DFT results

Mo(110)-(2×1) with 0.5 ML of O in threefold hollow sites, Cl atom (in Cl4Mo; bonded to Mo, and to 3 Mo of the surface) of reacted MoCl5 (split into Cl4Mo (on Mo and O) and Cl (on Mo)), coverage = 0.89/nm2 by PBEsol ΔSCF on r2SCAN+rVV10 geometries (remark: not checked against measurements; other products may be lower) -> ΔBE(Cl 2p3/2) vs. Cl bonded to H in HCl(g) (adsorbate-free surface work function Φ added) -3.07 eV
pristine Ir(111), Cl atom (bonded to Al, and to Ir of the surface) of intact adsorbed AlMe2Cl, coverage = 0.98/nm2 by RPBE ΔSCF on r2SCAN+rVV10 geometries (remark: not checked against measurements; partly dissociated, with a bond stretched by over 18%) -> core-level Cl 2p3/2 binding-energy shift (relative to Cl bonded to Al in gaseous AlMe2Cl, after adding the adsorbate-free surface's work function) -1.41 eV
bare (-111) surface of monoclinic HfO2, Cl atom (bonded to B, and to Hf of the surface; one of 2 alike) of intact adsorbed BCl3, coverage = 0.76/nm2 by HSE06 ΔSCF on r2SCAN+rVV10 geometries (remark: not checked against measurements) -> Cl 2p3/2 core-electron binding energy shift (ΔCEBE) relative to Cl bound to B in an isolated BCl3 molecule -2.70 eV
pristine Rh(111), Cl atom (in Cl4Nb; bonded to Nb) of reacted NbCl5 (split into Cl4Nb (on Rh) and Cl (on Rh)), coverage = 1.01/nm2 by RPBE ΔSCF on r2SCAN+rVV10 geometries (remark: not checked against measurements; other products may be lower) -> core-level shift (CLS) of Cl 2p3/2, after addition of the surface's pre-adsorption work function, with respect to the mean over the distinct Cl atoms bound to Nb in the free NbCl5 molecule -2.70 eV
uncovered (111) face of CoSi2 with a terminal silicon–cobalt–silicon trilayer, Cl atom (in CH3Cl2Si; bonded to Si) of reacted SiMeCl3 (split into CH3Cl2Si (on Co and Si) and Cl (on Co and Si)), coverage = 0.91/nm2 by PBEsol ΔSCF on r2SCAN+rVV10 geometries (remark: not checked against measurements; other products may be lower) -> core-level Cl 2p3/2 binding-energy shift (relative to Cl bonded to Si in gaseous SiMeCl3, after adding the adsorbate-free surface's work function) -2.21 eV
hydroxylated (-111) surface of monoclinic ZrO2 with 4.5 bridging OH groups per nm², Cl atom (in Cl2HSi; bonded to Si) of reacted SiHCl3 (split into Cl2HSi (on O and Zr) and Cl (on Zr)), coverage = 0.75/nm2 by r2SCAN ΔSCF on r2SCAN+rVV10 geometries (remark: not checked against measurements; other products may be lower) -> Cl 2p3/2 core-electron binding energy shift (ΔCEBE) relative to Cl bound to Si in an isolated SiHCl3 molecule -3.47 eV, initial-state contribution to the Cl 2p3/2 core-level shift relative to Cl bonded to Si in gas-phase SiHCl3 -2.17 eV, Cl 2p3/2 core-level shift minus its initial-state part, relative to Cl bonded to Si in gas-phase SiHCl3 -1.30 eV
pristine Ru(0001), Cl atom (in ClMoO; bonded to Mo) of reacted MoOCl4 (split into ClMoO (on Ru) and 3 × Cl (on Ru)), coverage = 0.99/nm2 by r2SCAN ΔSCF on r2SCAN+rVV10 geometries (remark: not checked against measurements; other products may be lower) -> ΔBE(Cl 2p3/2) vs. Cl bonded to Mo in MoOCl4(g) (adsorbate-free surface work function Φ added) -2.46 eV, initial-state contribution to the Cl 2p3/2 core-level shift relative to Cl bonded to Mo in gas-phase MoOCl4, with the work function of the adsorbate-free surface added -0.56 eV, Cl 2p3/2 BE shift due to final-state effects, referenced to Cl bound to Mo in MoOCl4 vapor (WF of the adsorbate-free surface added to the BE) -1.90 eV
pristine RuAl(110), Cl atom (in Cl4Ta; bonded to Ta; one of 2 alike) of reacted TaCl5 (split into Cl4Ta (on Al and Ru) and Cl (on Al and Ru)), coverage = 1.00/nm2 by PBEsol ΔSCF on r2SCAN+rVV10 geometries (remark: not checked against measurements; other products may be lower) -> core-level shift (CLS) of Cl 2p3/2, after addition of the surface's pre-adsorption work function, with respect to the mean over the distinct Cl atoms bound to Ta in the free TaCl5 molecule -2.51 eV
pristine Cu(111), Cl atom (bonded to 3 Cu of the surface) of reacted MoOCl4 (split into Cl3MoO (on Cu) and Cl (on Cu)), coverage = 1.14/nm2 by PBEsol ΔSCF on r2SCAN+rVV10 geometries (remark: not checked against measurements; other products may be lower) -> ΔBE(Cl 2p3/2) vs. Cl bonded to Mo in MoOCl4(g) (adsorbate-free surface work function Φ added) -2.58 eV
pristine Al(111), Cl atom (bonded to Al, and to Al of the surface) of intact adsorbed AlMe2Cl, coverage = 0.91/nm2 by PBEsol ΔSCF on r2SCAN+rVV10 geometries (remark: not checked against measurements) -> core-level Cl 2p3/2 binding-energy shift (relative to Cl bonded to Al in gaseous AlMe2Cl, after adding the adsorbate-free surface's work function) -2.00 eV
Ge(100)-(2×1) slab with one OH at the same end of every dimer in a row and one H at the opposite end, Cl atom (in BCl2; bonded to B; one of 2 alike) of the adsorbed product of the step O-H* + BCl3 → O-BCl2* + HCl, coverage = 0.78/nm2 by PBEsol ΔSCF on r2SCAN+rVV10 geometries (remark: not checked against measurements; the product may have lower forms) -> Cl 2p3/2 core-electron binding energy shift (ΔCEBE) relative to Cl bound to B in an isolated BCl3 molecule -2.16 eV
(0001)-oriented β-Si3N4 with surface concentrations of 6.0 × 10¹⁴ NH2/cm² and 6.0 × 10¹⁴ NH/cm², Cl atom (bonded to Sn; accepting 2 H bonds from N; one of 4 alike) of intact adsorbed SnCl4, coverage = 0.67/nm2 by PBEsol ΔSCF on r2SCAN+rVV10 geometries (remark: not checked against measurements) -> Cl 2p3/2 core-electron binding energy shift (ΔCEBE) relative to Cl bound to Sn in an isolated SnCl4 molecule -3.50 eV
dehydrated a-SiO2 (strained, exposed Si sites, 1.4 free OH nm⁻²), Cl atom (in AlCl2; bonded to Al) of reacted AlCl3 (split into AlCl2 (on O) and Cl (on Si)), coverage = 0.69/nm2 by r2SCAN ΔSCF on r2SCAN+rVV10 geometries (remark: not checked against measurements; one small patch, and a learned potential made the glass; the surface is metastable, as it has a lower form; other products may be lower) -> Cl 2p3/2 core-electron binding energy shift (ΔCEBE) relative to Cl bound to Al in an isolated AlCl3 molecule -1.81 eV, initial-state contribution to the Cl 2p3/2 core-level shift relative to Cl bonded to Al in gas-phase AlCl3 -1.02 eV, Cl 2p3/2 core-level shift minus its initial-state part, relative to Cl bonded to Al in gas-phase AlCl3 -0.79 eV
pristine W(110), Cl atom (bonded to 3 W of the surface) of reacted MoO2Cl2 (split into ClMoO2 (on W) and Cl (on W)), coverage = 0.88/nm2 by RPBE ΔSCF on r2SCAN+rVV10 geometries (remark: not checked against measurements; other products may be lower) -> ΔBE(Cl 2p3/2) vs. Cl bonded to Mo in MoO2Cl2(g) (adsorbate-free surface work function Φ added) -2.17 eV
bare Si(100) p(2×2) surface with tilted dimers, Cl atom (bonded to Si of the surface; one of 3 alike) of reacted NbCl5 (split into Cl2Nb (on Si) and 3 × Cl (on Si)), coverage = 0.85/nm2 by r2SCAN ΔSCF on r2SCAN+rVV10 geometries (remark: not checked against measurements; other products may be lower) -> Cl 2p3/2 BE shift (ref. average of the inequivalent Nb-bonded Cl atoms in NbCl5 gas) -1.92 eV, initial-state part of the Cl 2p3/2 shift (relative to Cl bonded to Nb in gaseous NbCl5, the mean over its unlike such atoms) -0.55 eV, final-state (screening) part of the Cl 2p3/2 shift (relative to Cl bonded to Nb in gaseous NbCl5, the mean over its unlike such atoms) -1.37 eV
bare NiAl(110), Cl atom (bonded to Al, and to Al of the surface; one of 2 alike) of intact adsorbed AlCl3, coverage 1.08 per nm² by RPBE ΔSCF on r2SCAN+rVV10 geometries (remark: not checked against measurements) -> ΔBE(Cl 2p3/2) vs. Cl bonded to Al in AlCl3(g) (adsorbate-free surface work function Φ added) -2.80 eV